Calculated properties

When Co2OTe (P3m1) is calculated with DFT-PBE, the total magnetic moment per atom is 0.67 μB/atom.
We ran PBE+U on V7SbO12 (C2/m) and found that its average volume per atom is 11.0 Å3/atom.
When Hf2NbCr2N5 (R3m) (under biaxial strain of -3% in the (0001) plane, other dimensions fixed) is calculated with DFT (LDA) (remark: doubtful), the electronic DOS in a window of about ±0.2 eV centered on the Fermi energy is 0.538 states/eV per atom, the highest spin magnetic moment among all atomic sites is 1.580 μ_B and the E_strain is 41.66 meV atom⁻¹.
We ran optB88-vdW on WVSeTe3 (P3m1) (in the unit cell of WMoSeTe3) and found that its total magnetic moment per atom is 0.14 μB/atom.